bare RuAl(110) surface, Cl atom (in Cl4Mo; bonded to Mo, and to Al and Ru of the surface) of reacted MoCl5 (split into Cl4Mo (on Al and Ru) and Cl (on Al and Ru)), 1.00 nm⁻² coverage / r2SCAN on r2SCAN+rVV10 geometries (remark: other products may be lower) / ground-state partial charge on Cl from Bader analysis: -0.67 e / Bader atomic charge q(Cl) in the core-hole final state, hole charge counted: -0.09 e / ΔN<sub>Bader</sub> of the adsorbate (core-hole state minus ground state, overestimates charge transfer): 0.59
NZr (Fm-3m), isolated 1.19 nm thick (111) slab, atomic layers: 9, termination: Zr on both faces / PBEsol on rescaled r2SCAN geometries / maximum atomic magnetic moment: 0.30 μ_B / lowest site magnetic moment (largest moment taken as positive): -0.03 μ_B / net total of the atom-resolved magnetic moments (9-atom cell): 0.58 μ_B
reaction Ti(CH3CH(CH3)O)* → Ti* + CH3CH(CH3)O* on Si-terminated C54-TiSi2(111) / harmonic transition-state theory on optB88-vdW//rev-vdW-DF2 (remark: the same calculation in rev-vdW-DF2 missed its lab check on barriers; no saddle was found on the path) / log10(k<sub>1</sub>/s⁻¹), forward step, T = 200 °C: 0.1 / log10(k<sub>1</sub>/s⁻¹), forward step, T = 300 °C: 2.4 / log10(k<sub>1</sub>/s⁻¹), forward step, T = 400 °C: 4.0 / log10 of the backward rate constant in site⁻¹ s⁻¹ at 300 °C and unit coverages: 11.3
monoclinic ZrO2 (P21/c), Re on Zr's site / r2SCAN / nearest-neighbour Re–O distance, charge state -1: 2.02 Å / off-centre displacement of the Re atom at charge -1: 0.22 Å
the gas-phase dissociative ionization e⁻ + AuBr3 → AuBr2⁺ (rearranged) + Br + 2 e⁻ / ωB97M-V//ωB97X-D3(BJ) (remark: not checked against measurements; a ground state's spin is unsure) / thermochemical threshold at 0 K: 10.74 eV
gaseous Ti(OiPr), name: isopropoxotitanium / r2SCAN-D4//ωB97X-D3(BJ) (remark: not checked against measurements; a ground state's spin is unsure) / vertical ionization energy: 6.14 eV / adiabatic ionization energy: 5.89 eV / vertical electron affinity (VEA): 0.54 eV / adiabatic electron affinity (AEA): 0.57 eV
fully H-covered 4H-SiC(0001) with one adatom on each top Si site, HfCl4 adsorbed, A = 0.98 nm² per cell / HSE06-D3(BJ)//r2SCAN+rVV10 (remark: not checked against measurements; on the hexagonally stacked one of this polytype's two terraces) / ΔE<sub>ads</sub> for the molecularly adsorbed state (negative = stable): -0.53 eV
the (334)[1-10] symmetric tilt grain boundary in C11b WSi2 / PBEsol (remark: not checked against measurements) / grain boundary energy: 2.135 J/m^2
stack of HfO<sub>2</sub> (monoclinic, (010) orientation) between TiN(001) electrodes with its oxygen content raised by 7.5 atoms/nm², Hf atom (bonded to 1 F at 2.02 Å and 5 O at 2.02 to 2.19 Å; bonded to the added F; 3.1 Å into the monoclinic HfO2(010) from the electrode's outer plane) at F on O's site (1.6 Å into the monoclinic HfO2(010) from the electrode's outer plane) in a stack / PBEsol ΔSCF on r2SCAN geometries (remark: atoms' shifts narrowly missed their lab check; one small model of the interface; the frozen core made Hf's shifts 21% too large in test molecules) / Hf 4f binding energy shift with respect to the same atom without the defect: 0.43 eV / Hf 4f binding-energy shift excluding final-state screening, vs. the same atom with no defect: 0.37 eV / final-state (screening) contribution to the Hf 4f binding energy shift relative to the same atom in the defect-free structure: 0.06 eV
YTe3 (Cmcm), r2SCAN structure, axes a < c < b / HSE06 + Boltzmann transport with a constant relaxation time (remark: the same calculation in r2SCAN missed its lab check on Hall coefficients for a constant mean free path; without dispersion, so weakly bound layers or chains may lie too far apart; so anisotropic that a polycrystal's value can lie far from the mean; numerically unsure, as it hardly conducts in one direction) / normal Hall coefficient at 295 K (low field along a, negative for n-type conduction): -6.84 ×10⁻¹⁰ m³/C / 295 K ordinary Hall coeff. (low field, B along b, − for electrons, + for holes): 0.574 ×10⁻¹⁰ m³/C / ordinary Hall coefficient R<sub>0</sub> in the low-field limit (T = 295 K, H ∥ c, negative for electrons): -8.56 ×10⁻¹⁰ m³/C / 295 K ordinary Hall coeff. (low field, avg. over directions, − for electrons, + for holes): -4.94 ×10⁻¹⁰ m³/C
gas-phase dissociation Ir(Me-amd)(CO)2 → Ir(Me-amd)(CO) + CO, Me-amd: N,N'-dimethylacetamidinato / r2SCAN-D4//ωB97X-D3(BJ) (remark: not checked against measurements) / bond cleavage energy at 0 K: 3.12 eV
reaction SiCl2CH3* → SiClCH3* + Cl* on Si-terminated ZrSi2(021) (axes c < a < b) / rev-vdW-DF2 (remark: the barrier may be too low, as DFT didn't follow the whole path) / breaking Si-Cl bond distance at the TS: 2.72 Å / absolute value of the transition-state imaginary frequency, frozen slab: 41 cm-1 / net Bader charge of the adsorbate at the transition state: -0.63 e / ZPE correction to E<sub>a</sub>,fwd: -0.04 eV
reaction IrCp(CO)* → Ir(Cp)* + CO* on Ir(211) / RPBE//rev-vdW-DF2 / barrier height from the adsorbed reactant to the transition state: 0.53 eV
freestanding Hf<sub>0.5</sub>Zr<sub>0.5</sub>O<sub>2</sub> membrane with (001) faces and 12 cation layers, derived from the polar oIII polymorph (Pca2_1), polar axis along c, alternating Hf and Zr planes, 2 H<sub>2</sub>O adsorbed on each surface and 1 H⁺ transferred from the positive to the negative surface per 26 Å² cell / PBEsol on r2SCAN+rVV10 geometries (remark: not checked against measurements; rough, as the bare film leaves this phase) / ΔE<sub>ads</sub> per cell for H<sub>2</sub>O on the clean film (negative for exothermic adsorption): -6.433 eV
amorphous Si3N4 with 4.3 NH2 and 4.3 NH per nm², tricarbonyl(trimethylenemethane)ruthenium adsorbed on a full inhibitor layer of acetylacetone (enol) (bound by Hacac + NH2* → C5H7O2* + NH3; 3.4 per nm²), 1.16 nm² cell / r2SCAN+rVV10 (remark: not checked against measurements; one patch of a glass that a learned potential made; the slab has a lower form) / ΔE<sub>ads</sub> for the molecularly adsorbed state (negative = stable): -0.48 eV
amorphous InGaZnO4 of low density (5.24 g/cm³), In atom (bonded to 5 O; 3.91 Å from the defect) at interstitial H (charge -1; as H on metal; nearest metals Zn at 1.8 Å, In at 1.9 Å, In at 2.8 Å, Ga at 2.8 Å and In at 3.1 Å) / LAK on r2SCAN geometries (remark: such values missed their lab check, which had only other elements; a learned potential made the glass; usually not the lowest form at this charge) / ¹¹⁵In NQCC (C_Q): 254 MHz
Cu at the bcc Mo Σ19 (116)[1-10] symmetric tilt boundary, 0.61 nm² per solute atom / r2SCAN (remark: not checked against measurements) / solute energy at the fracture surface, left in place after cleavage, relative to substitutional solution in bulk Mo (negative = segregates): -1.73 eV
OH-terminated amorphous Al<sub>2</sub>O<sub>3</sub> (7.2 OH nm⁻²), reaction C2H5S2* + H* → ethanedithiol at a full inhibitor layer of 1,2-ethanedithiol (bound by ethanedithiol + OH* → C2H5S2* + H2O; 2.7 per nm²), A = 1.11 nm² per cell / transition-state theory on r2SCAN+rVV10 (remark: this method missed its lab check on layers' densities and losses; one patch of a glass that a learned potential made; the reference surface relaxed to a lower form; the slab has a lower form) / log10 of the desorption rate constant of the gaseous product in s⁻¹ at 250 °C: 8.0
polar dissociation of an isolated IrOF molecule to IrO⁺ and F⁻ by electron impact / B2GP-PLYP-D3(BJ)//ωB97X-D3(BJ) (remark: not checked against measurements) / thermochemical threshold at 0 K: 11.46 eV
(11-20)-cut slab of B4 (wurtzite, P63mc) ZnO with 8 cationic layers and vacuum on both sides, clean surface / r2SCAN+rVV10 (remark: not checked against measurements) / cation-plane spacing d(1–2), numbered from the outermost plane, mean of top and bottom: 1.335 Å / cation-plane spacing d(2–3), numbered from the outermost plane, mean of top and bottom: 1.694 Å / cation-plane spacing d(3–4), numbered from the outermost plane, mean of top and bottom: 1.581 Å / cation-plane spacing d(4–5), numbered from the outermost plane, mean of top and bottom: 1.644 Å
gaseous Si(NiPr2), name: (diisopropylamido)silicon / r2SCAN-D4//ωB97X-D3(BJ) (remark: not checked against measurements; a ground state's spin is unsure; more diffuse functions might bind the anion more) / adiabatic electron affinity (AEA): 0.29 eV / vertical detachment energy of the anion: 0.35 eV
substrate-free 1L 1T-SnS<sub>2</sub> containing an intralayer Ni interstitial / dielectric-dependent range-separated hybrid r2SCAN (remark: a further charge may be stable) / upper limit of the stable charge-state range: 2 e / lower end of the range of stable charges: 0.00 e
barium-doped Hf<sub>0.5</sub>Zr<sub>0.5</sub>O<sub>2</sub> in the polar Pca2_1 phase, Ba on 3.12% of cation sites with compensating V_O on 1.56% of O sites, (111) film, biaxial strain ε = +3%, one quasi-random cation arrangement in a Zr<sub>16</sub>Hf<sub>15</sub>BaO<sub>63</sub> cell / r2SCAN+rVV10 / volume per cation: 34.99 Å3 / average polar distortion amplitude per anion, measured from the fluorite positions: 0.249 Å / half the trace of the in-plane stress tensor (tensile positive): 8.2 GPa
rutile O<sub>2</sub>Sn (P4<sub>2</sub>/mnm), substitutional beryllium on the tin site / HSE06 (remark: this charge state isn't settled) / nearest-neighbour Be–O distance, charge state +2: 1.57 Å / off-centre displacement of the Be atom at charge +2: 0.82 Å / nearest-neighbour Be–O distance, charge state +1: 1.61 Å / off-centre displacement of the Be atom at charge +1: 0.77 Å / nearest-neighbour Be–O distance, charge state -1: 1.61 Å / off-centre displacement of the Be atom at charge -1: 0.84 Å